DFT results

HSE gives a vacancy–H defect pair (V_Ga–H_i) in beta-gallia (C2/m, #12) (remark: v_Ga–H_i(+2) can rearrange into a lower defect; the host may rearrange around v_Ga–H_i(+2); the host may rearrange around v_Ga–H_i(+1); v_Ga–H_i can rearrange into a lower defect) a (2+/+) double donor level above the valence band of 0.95 eV and a (2+/+) double donor level below the conduction band of 3.23 eV. CCSD(T) embedded in RPA+ predicts that O diffusion via vacancies in corundum aluminium oxide (q = +2) (remark: not checked against measurements) has a migration energy for a single jump over the third-shortest distance (2.73 Å) of 1.93 eV. r2SCAN+rVV10 gives monoclinic VPtSe4 (Cm, #8) an E_exf per unit area of 22.5 meV/Å², an exfoliation energy per atom of 80 meV atom⁻¹ and a vacuum level shift ΔE_vac across the layer of 0.10 eV. r2SCAN+U predicts that the (010) surface of Li2FeSiO4 (Pmn21) (ending in 2 Li over 2 O, from the bulk band edges) has an ionization energy of 4.4 eV. r2SCAN+rVV10 with HSE06 band edges gives a H interstitial in orthorhombic BiMgSr2Sb (Cmc21, #36) (Δμ at the growth limit of lowest defect ΔHf) a defect formation enthalpy with the Fermi energy at midgap of 1.15 eV. r2SCAN+rVV10 predicts that the (101) surface of AgCu2TaSe4 (P-42m) (ending in half a plane of AgCuSe2 over Se) has a direction-averaged surface stress (tensile positive) of 0.0 N/m. r2SCAN+rVV10 with HSE06 band edges gives F replacing S in trigonal ordered MgTe0.5S0.5 (P3m1, #156) (Δμ at the growth limit of lowest defect ΔHf) a defect formation enthalpy with the Fermi energy at midgap of 0.82 eV. r2SCAN with HSE06 band edges predicts that Sr vacancy in Sr4AlNbO8 (P21/c) (site 4e at 0.36 0.72 0.79, in the growth that favours it most) (remark: further charges may be stable) has a defect formation energy at the valence band maximum (q = +2) of 2.17 eV, a defect formation energy at the valence band maximum (q = 0) of 3.71 eV, a defect formation energy at the valence band maximum (q = -1) of 4.45 eV and a defect formation energy at the valence band maximum (q = -2) of 5.75 eV.